First-principles data

compound & space group & system & method & remark & result \\
\hline
Cs2Cu2SSe & Amm2 & - & HSE06 & - & a 5.234 Å; unit cell dimension b 5.448 Å; length of lattice vector c 15.27 Å; ρ_calc 3.843 g/cm³; average nearest-neighbour interatomic distance 2.657 Å; min. internuclear distance 2.159 Å \\
Mo2N3 & Cm & (010) surface, 12.8 Å film & HISS & - & conduction band minimum below the vacuum level 4.12 eV \\
LaYGeSe(112̄0) & R3m, rhombohedral & 8.4 Å thick & WC & doubtful & work function Φ 3.41 eV \\
SrPtCuAl₅(010) & Imm2, orthorhombic & 7.3 Å thick & HSE06 & doubtful & density of states N(E) averaged over approximately E_F ± 0.2 eV 0.509 states/eV per atom \\
W₃MoSi₂C₆ & P3m1, trigonal & - & HSE06 & - & density of states N(E) averaged over approximately E_F ± 0.4 eV 0.377 states/eV per atom \\
Ga₃Al₂PAs₄(010) & Cm, monoclinic & 6.0 Å thick & r2SCAN & - & ionization energy 5.49 eV \\
Zr₂NbSe₆ & C2/m, monoclinic & atomically thin sheet, 1-layer slab & LDA & - & density of states N(E) averaged over approximately E_F ± 0.2 eV 0.391 states/eV per atom \\
SrAgVTe₃(100) & P2₁/m, monoclinic & 7.6 Å thick & r2SCAN & - & work function Φ 4.73 eV \\
Mg2Pd2Ga3 & - & (001) film, about 12 Å thick (on the ordered crystal's own axes), with In for the outermost Ga & PBEsol & - & density of states N(E) averaged over approximately E_F ± 0.2 eV 0.471 states/eV per atom \\
La6NSe3S2 & C2/m & (010) surface, 18.4 Å film & PBEsol & - & work function Φ 2.71 eV \\
Ru2AgCu3 & Amm2 & (010) surface, 5.0 Å film & r2SCAN & - & surface energy σ 1.51 J/m2 \\
AgNbSe₃ & Cmcm, orthorhombic & - & PET-OMAD-S (machine-learned potential) & - & cell volume per atom 20.5 Å³ per atom \\
WMoSeTe3 & - & S substituting for Te (site 1 of 3) in a sheet, 1 in 18 & TM & doubtful & conduction band minimum below the vacuum level 3.92 eV \\
PtNi₃Cu₂Al₄ & P3m1, trigonal & gallium-on-aluminum substitution (next to 3 Al, 2 Ni and 3 Pt), 1 out of 16 & HSEsol & - & density of states N(E) averaged over approximately E_F ± 0.4 eV 0.357 states/eV per atom \\
TlF3 & Pnma & - & HSE06 & - & theoretical lowest direct bandgap 3.375 eV \\
TiPd₉Al₂ & P4/mmm, tetragonal & neutral palladium vacancy defect (site 2 of 4), supercell of 48 atoms & PBEsol & - & density of states N(E) averaged over approximately E_F ± 0.4 eV 0.574 states/eV per atom \\